{"compound": "Zr₃Ni₄Bi₂Sb₂", "space_group": "I4̄2m", "method": "r2SCAN", "formation energy per atom [eV per atom]": -0.58}
{"compound": "ordered Cu₃Ge₀.₇₅Si₀.₂₅", "space_group": "P4/mmm", "method": "r2SCAN", "average atomic basin volume of copper from Bader analysis [Å3]": 11.4, "average atomic basin volume of germanium from Bader analysis [Å3]": 14.9, "average atomic basin volume of silicon from Bader analysis [Å3]": 13.4}
{"compound": "Ca₄Ag₅Sn₃", "space_group": "Cm", "method": "r2SCAN", "Ag 4d orbital occupancy per atom": 9.9, "barycentre of the filled part of the Ag 4d band referenced to the Fermi energy [eV]": -5.11, "Sn 5s orbital occupancy per atom": 1.6, "barycentre of the filled part of the Sn 5s band referenced to the Fermi energy [eV]": -7.54, "Sn 5p orbital occupancy per atom": 3.7, "barycentre of the filled part of the Sn 5p band referenced to the Fermi energy [eV]": -2.37}
{"compound": "C₁₃H₂₀O₄", "space_group": "C2", "method": "r2SCAN+rVV10", "electron band mass [mₑ]": 16.00}